[PBE0-D3(BJ) on r²SCAN+rVV10 geometries] a-BN with sp² hybridization, reaction B-N + NH3 → B-NH2 + H-N of one molecule with one B-N bond, one representative bond, d(B–N) = 1.46 Å, forming ∠B–N–B = 106° and 128°, attacked B bound to 3 N, leaving N to 3 B (remark: the same calculation in r2SCAN+rVV10 missed its lab check on reaction energies; the glass is a bond-switching model; other bonds change too): ΔE_rxn (vs. free molecule + empty glass, negative = favourable) = 0.05 eV
[r²SCAN+rVV10//rev-vdW-DF2] H-transfer step from adsorbed CH₃C(O)O to the Rh(111) surface, CH₃C(O)O* → CH₂C(O)O* + H* (remark: not checked against measurements; the slab's lower magnetic state isn't used): reaction energy with each species adsorbed separately = 0.23 eV
[RPBE//rev-vdW-DF2] Ta(CH₃O)₃(NH₂)* dissociation into Ta(CH₃O)₃* + NH₂* on the nitrogen-terminated (101̄1) surface of ε-TaN (remark: this method puts whole depositions too far uphill): reaction energy with each species adsorbed separately = -0.29 eV
[r²SCAN+rVV10//rev-vdW-DF2] reaction CuCl* → Cu* + Cl* on Al-terminated θ-CuAl2(001) precovered with 6.8 CH3 per nm², surface cell area 1.46 nm² (remark: this method puts whole depositions too far uphill; the surface itself rearranges; the layer rearranges into a higher form than its reference, and a lower one may exist; an adsorbed state may be short-lived; an adsorbed atom has sunk below the surface): reaction energy with each species adsorbed separately = -0.60 eV
[RPBE//rev-vdW-DF2] surface reaction Si₂H₆* + Cl* → SiH₃SiH₂* + HCl* on the Si-terminated CoSi₂(111) surface (remark: not checked against measurements; an adsorbed state has a lower form, perhaps behind a barrier; a bond is so stretched that an adsorbate may be little more than its pieces): reaction energy with each species adsorbed separately = -0.30 eV
[optB88-vdW//rev-vdW-DF2] decomposition of adsorbed SiIN(C(CH₃)(NCH₃))(CH₃) to adsorbed Me-amd and SiI on Ni-terminated δ-phase Ni₂Si(100) (lattice parameters b < a < c), Me-amd: N,N'-dimethylacetamidinate (remark: not checked against measurements; an adsorbate has partly split; a bond is so stretched that an adsorbate may be little more than its pieces): reaction energy with each species adsorbed separately = 0.21 eV
[optB88-vdW//r²SCAN+rVV10] bare Mo(110) slab, reaction MoCl5 → MoCl4* + Cl* at a full inhibitor layer of trichloro(propyl)silane (bound by Si(nPr)Cl3 → SiC3H7* + 3 Cl*; 2.0 per nm²), less one molecule per cell,, 1.54 nm² supercell (remark: not checked against measurements; the inhibitors move aside, over an unknown barrier; the reference layer relaxed to a lower form): adsorbed-product state energy with respect to the isolated reactants = -5.13 eV
[rev-vdW-DF2] splitting of chemisorbed AlFI₃ into adsorbed AlI₃ and a fluorine adatom on Al-terminated Al₃Ti(110) (remark: this method puts whole depositions too far uphill): reaction energy with each species adsorbed separately = -0.50 eV
[optB88-vdW//rev-vdW-DF2] elementary step Al(CH₃)Cl* → AlCl* + CH₃* on RhAl(110) with mixed Al/Rh termination (remark: this method puts whole depositions too far uphill): reaction energy with each species adsorbed separately = 0.15 eV
[r²SCAN+rVV10//rev-vdW-DF2] elementary step Mo(NH₃)(CO)₅* → Mo(NH₃)(CO)₄* + CO* on the Mo/N termination of β-Mo₂N(001) (remark: this method puts whole depositions too far uphill): reaction energy with each species adsorbed separately = -1.12 eV
[r²SCAN+rVV10//rev-vdW-DF2] *Al(C₂H₅)₂ + *TaI₅ → *Al(C₂H₅)₂I + *TaI₄ on Al-terminated Al₃Ta(110) (remark: this method puts whole depositions too far uphill): reaction energy with each species adsorbed separately = -1.62 eV
[r²SCAN+rVV10//rev-vdW-DF2] the reaction AlH2(Cp)* → AlH2* + (Cp)* on Al/Ir-terminated IrAl(110) (remark: this method puts whole depositions too far uphill; a bond is so stretched that an adsorbate may be little more than its pieces): reaction energy with each species adsorbed separately = 0.38 eV